DFT results

HSE06 on r2SCAN geometries gives an O atom (bonded to 3 In and 1 Zn; 2.68 Å from the defect) at an O vacancy holding two H (charge 0; as two H on metals; the missing O was bonded to 3 In and 1 Ga; nearest metals Ga at 1.9 Å, In at 2.3 Å, In at 2.6 Å, In at 2.6 Å and Ga at 3.3 Å) in amorphous mixed oxide of indium, gallium and zinc in the atomic proportions 2:1:2 (remark: such values missed their lab check; a learned potential made the glass) a ¹⁷O quadrupolar coupling constant C_Q of -1.99 MHz.